Formula & Symmetry & Case & Method & Remark & Result \\
\hline
an isolated pair of neutral P and Lu atoms & - & lowest electronic state found, spin-unrestricted & scalar-relativistic CCSD(T) & unlike r2SCAN's & N$_{α}$ − N$_{β}$ at R = 0.45 Å 0.00; N$_{α}$ − N$_{β}$ at R = 1.1 Å 0.00; N$_{α}$ − N$_{β}$ at R = 1.2 Å 0.00 \\
amorphous SiO$_{2}$ with 4.1 OH per 100 Å² of surface & - & FC6H4NH2 adsorbed, surface cell area 1.45 nm² & HSE06-D3(BJ)//r2SCAN+rVV10 & not checked against measurements; one patch of a glass that a learned potential made; the slab has a lower form & adsorption energy for molecular (undissociated) adsorption, negative if favorable -1.21 eV \\
W & Pm$\bar{3}$n, cubic & $\mathrm{O_{i}}$ migration, H$_{2}$O and H$_{2}$ partial pressures of 1 bar each, dilute-solution approximation, compound formation neglected & RPBE + harmonic transition-state theory on rescaled r2SCAN geometries and vibrations & the same calculation in r2SCAN missed its lab check on diffusivities & common logarithm of the permeability coefficient in atoms per metre per second at 100 °C -26.0; common logarithm of the permeability coefficient in atoms per metre per second at 400 °C -5.5; common logarithm of the permeability coefficient in atoms per metre per second at 800 °C 4.1 \\
amorphous InGaZnO4 of low density (4.75 g/cm³) & - & In atom (neighbours O at 2.08, 2.15, 2.18, 2.27 and 2.34 Å; H at 1.88 Å; nearest metal Ga at 2.97 Å; 1.88 Å from the defect) at interstitial H (charge -1; as H on metal; nearest metals In at 1.9 Å, In at 2.1 Å, In at 2.8 Å, In at 2.8 Å and Zn at 2.9 Å) & LAK ΔSCF on r2SCAN geometries & not checked against measurements; a learned potential made the glass; the structure isn't a minimum in HSE06; usually not the lowest form at this charge; without the cell's charged background, about 0.2 eV higher per unit of positive charge & In 3d core-level binding energy shift relative to the In average in the defect-free film 0.05 eV \\
Br atom loss from gaseous GeFBr to form GeF & - & - & PBE0-D3(BJ)//ωB97X-D3(BJ) & not checked against measurements & bond dissociation energy D_0 3.64 eV \\
free-standing monolayer 1H-MoS2 with one Mo vacancy & - & 80-atom supercell of the sheet & r2SCAN+rVV10 & - & highest occupied level relative to vacuum -5.96 eV; ε$_{LUMO}$ relative to E$_{vac}$ -5.46 eV \\
bare TiN(100) & - & F atom (in C4F5; bonded to C, and to Ti of the surface) of reacted hexafluorobutadiene (split into C4F5 (on Ti) and F (on Ti)), coverage 0.86 per nm² & RPBE ΔSCF on r2SCAN+rVV10 geometries & its lab check passed, but had no case like this; other products may be lower & F 1s XPS peak position on a Fermi-referenced binding-energy scale calibrated with one measured line 687.34 eV \\
bare (111) face of copper & - & reaction Hf(OtBu)4 → Hf(OtBu)3* + OtBu* (Hf(OtBu)4 = tetrakis(tert-butoxo)hafnium) at a full inhibitor layer of butanethiol (bound by BuSH → C4H9S* + ½ H2; 6.1 per nm²), less one molecule per cell,, 10 Pa gas pressure, 1.48 nm² cell & transition-state theory on r2SCAN+rVV10 & not checked against measurements; a surface atom is drawn up, over an unknown barrier; from a constrained structure, not a true saddle; the final products' energy is unknown; with estimated vibrations & lg(r$_{net}$ / s⁻¹) per site, competing pathways excluded, T = 150 °C -51.4; lg(r$_{net}$ / s⁻¹) per site, competing pathways excluded, T = 250 °C -42.4; lg(r$_{net}$ / s⁻¹) per site, competing pathways excluded, T = 350 °C -36.3 \\
Ru & P6$_{3}$/mmc, hexagonal & B atoms randomly occupying interstitial sites, concentration of 3.1 per 100 host sites & DFT (PBEsol) & - & typical d$_{NN}$(B–B) 5.07 Å; typical distance d(B–Ru) to the closest Ru atom 2.01 Å; typical d$_{NN}$(Ru–Ru) 2.60 Å \\
α-Al2O3 & R-3c & Br on O's site, net spin 1 μB at charge +2 and 0 μB at charge +1, in a metastable form at charge +2 & HSE06 hybrid DFT & one charge is never the lowest (negative U) & mass-weighted atomic displacement between the relaxed +2 and +1 charge states 2.99 amu^½ Å; max. atomic displacement, +2/+1 0.26 Å \\
isolated K atom on suspended pristine bilayer SiO$_{2}$ (hexagonal) & - & - & r2SCAN+rVV10 & this method missed its lab check & −ΔE$_{ads}$ at the most stable site, relative to the free atom 0.60 eV; saddle-point energy for permeation relative to the free atom 0.48 eV; relative energy of the deepest site (zero: K atom in its bulk) 0.32 eV; transition-state energy for passing through the sheet, relative to bulk K 1.40 eV \\
hydroxylated monoclinic HfO$_{2}$($\bar{1}$11) surface with terminal and bridging OH densities of 2.3 and 2.3 nm⁻², respectively & - & reaction O-H* + SiH3(NSi2H6) → O-SiH3* + disilazane (first ligand exchange), 1.31 nm² supercell & HSE06-D3(BJ)//r2SCAN+rVV10 & not checked against measurements; a more strongly bound state lies off this path & adsorption energy of the reactant before it reacts (negative values mean binding) -1.15 eV \\